Calculated properties

- CdGa2SiO6 in P-3m1: rVV10 lowest zone-centre optic mode frequency (negative when imaginary) 42.03 cm⁻¹
- CsKLi4AsP in Pmm2, in the unit cell of CsRbLi4AsP: HSE06 lowest zone-centre optic mode frequency (negative when imaginary) 47.00 cm⁻¹
- Ga2AlN2P in P3m1: PBEsol lowest zone-centre optic mode frequency (negative when imaginary) 54.38 cm⁻¹
- InGa in P-6m2: PBEsol lowest zone-centre optic mode frequency (negative when imaginary) 47.01 cm⁻¹
- SrLiBi in P6_3/mmc: optB88-vdW lowest zone-centre optic mode frequency (negative when imaginary) 46.28 cm⁻¹
- tungsten (W) in Pm-3n: EAM (force field) lowest zone-centre optic mode frequency (negative when imaginary) 91.38 cm⁻¹
- Sn2Cd3SSe4 in R3m: r²SCAN lowest zone-centre optic mode frequency (negative when imaginary) 31.26 cm⁻¹
- Mg3Sr3As4P2 in P-62m: PBEsol (remark: doubtful: the cells may differ in a second way, such as a distortion that only some of them made, so their differences needn't come from the stated change) lowest zone-centre optic mode frequency (negative when imaginary) 40.94 cm⁻¹
- In4N3P in P-43m: r²SCAN lowest zone-centre optic mode frequency (negative when imaginary) 97.73 cm⁻¹, mean phonon thermal conductivity κ_ph at a temperature of 300 K 34.40 W/(m K), orientation-averaged phonon thermal conductivity at 300 K for isotopically pure material 34.51 W/(m K)
- cubic calcium metasilicate perovskite, uniaxial strain ε = +2% along [001]: rigid-ion Morse (force field) lowest zone-centre optic mode frequency (negative when imaginary) 215.5 cm⁻¹
- Hf2ZnN in P6_3/mmc, under 1.5 GPa: HSE06 lowest zone-centre optic mode frequency (negative when imaginary) 48.51 cm⁻¹
- Sr2TeF2 in I4/mmm: PBEsol lowest zone-centre optic mode frequency (negative when imaginary) 84.22 cm⁻¹, mean phonon thermal conductivity κ_ph at a temperature of 300 K 3.941 W/(m K), lattice thermal conductivity perpendicular to the c axis at 300 K 4.491 W/(m K), orientation-averaged phonon thermal conductivity at 300 K for isotopically pure material 3.989 W/(m K)
- Ag2CdSiSe2Te2 in C2: PBEsol lowest zone-centre optic mode frequency (negative when imaginary) 27.39 cm⁻¹
- Zr3In in P6_3/mmc: PBEsol lowest zone-centre optic mode frequency (negative when imaginary) 83.79 cm⁻¹
- Y3GaN in Pm-3m: MACE-MPA-0 (machine-learned potential) lowest zone-centre optic mode frequency (negative when imaginary) 115.4 cm⁻¹
- La4Sc2O9 in P-3m1: PBEsol lowest zone-centre optic mode frequency (negative when imaginary) 49.41 cm⁻¹, average ε_∞ 5.060, orientationally averaged refractive index in the long-wavelength limit 2.249, optical anisotropy Δn (n_e − n_o) -0.039
- In4AsSb3 in Pmm2: PBEsol lowest zone-centre optic mode frequency (negative when imaginary) 35.66 cm⁻¹
- In3Al2P4N in Imm2: PET-OMAD-S (machine-learned potential) lowest zone-centre optic mode frequency (negative when imaginary) 51.38 cm⁻¹, mean phonon thermal conductivity κ_ph at a temperature of 300 K 13.53 W/(m K), orientation-averaged phonon thermal conductivity at 300 K for isotopically pure material 13.55 W/(m K)
- MgTlAs in P4/nmm: PBEsol lowest zone-centre optic mode frequency (negative when imaginary) 44.56 cm⁻¹
- Cs2SiH6 in Fm-3m: PET-OMAD-S (machine-learned potential) lowest zone-centre optic mode frequency (negative when imaginary) 67.00 cm⁻¹
- CoNi3Ag2 in P2/m: MACE-MPA-0 (machine-learned potential) lowest zone-centre optic mode frequency (negative when imaginary) 69.78 cm⁻¹
- Ga5Sb3Se3 in Pmm2: PET-MAD-S 1.6 (machine-learned potential) lowest zone-centre optic mode frequency (negative when imaginary) 38.16 cm⁻¹
- Zn8AgAu in P2/m: PBEsol lowest zone-centre optic mode frequency (negative when imaginary) 40.51 cm⁻¹
- Mg5Hg3S8 in P3m1: PET-OMat-S (machine-learned potential) lowest zone-centre optic mode frequency (negative when imaginary) 18.86 cm⁻¹